Simulation summary

With the RPA on a reaction (on r2SCAN's orbitals), we obtain for SnI2Br2 (C2/c) a RPA reaction energy for release of solid iodine of 0.25 eV per I atom.

Calculations on Ag1 I4 In1 (P2/c, No. 13) (reaction: release_I) with the RPA on a reaction (on r2SCAN's orbitals) yield a RPA reaction energy for release of solid iodine of 0.29 eV per I atom.